DFT results

[r2SCAN] TiTaCo (Fmmm, orthorhombic): near-Fermi-level density of states (DOS, window half-width ≈ 0.4 eV) = 1.119 states/eV per atom
[rev-vdW-DF2] SnBiSe3 (P21/m): near-Fermi-level density of states (DOS, window half-width ≈ 0.4 eV) = 0.412 states/eV per atom
[PBEsol] Sc₄CuAuZnAl (R3m, rhombohedral), superlattice with a 1 + 1 repeat: near-Fermi-level density of states (DOS, window half-width ≈ 0.4 eV) = 0.852 states/eV per atom
[r²SCAN+SOC] Ta6RhSb (P-4m2), 2 + 2 superlattice: near-Fermi-level density of states (DOS, window half-width ≈ 0.4 eV) = 0.681 states/eV per atom
[LDA] Fe₂CoAl₂Ga₂ (Cmm2, orthorhombic), superlattice with a 2 + 2 repeat (remark: doubtful: the average over energy may be far from the value at the Fermi level itself, and can even change the other way): near-Fermi-level density of states (DOS, window half-width ≈ 0.4 eV) = 0.683 states/eV per atom
[HSE06] TaWRh₄Ni₂ (Amm2, orthorhombic), superlattice with a 1 + 1 repeat: near-Fermi-level density of states (DOS, window half-width ≈ 0.4 eV) = 0.438 states/eV per atom
[LDA] hcp copper: near-Fermi-level density of states (DOS, window half-width ≈ 0.4 eV) = 0.306 states/eV per atom
[HSE06] Mg₄Ag₆InHg (P2₁/m, monoclinic), superlattice with a 2 + 2 repeat: near-Fermi-level density of states (DOS, window half-width ≈ 0.4 eV) = 0.215 states/eV per atom
[r²SCAN-L] molybdenum(IV) sulfide (R3̄m, rhombohedral): near-Fermi-level density of states (DOS, window half-width ≈ 0.4 eV) = 0.479 states/eV per atom
[BLYP] Zr₄MnFe₃ (P4/mmm, tetragonal) (remark: doubtful: the average over energy may be far from the value at the Fermi level itself, and can even change the other way): near-Fermi-level density of states (DOS, window half-width ≈ 0.4 eV) = 0.693 states/eV per atom
[MS2] Sc4Ag2MgCu (Amm2), 1 + 1 superlattice: near-Fermi-level density of states (DOS, window half-width ≈ 0.4 eV) = 0.815 states/eV per atom
[r2SCAN] MgCdTeSe (Cm), 4 + 4 superlattice: near-Fermi-level density of states (DOS, window half-width ≈ 0.4 eV) = 0.080 states/eV per atom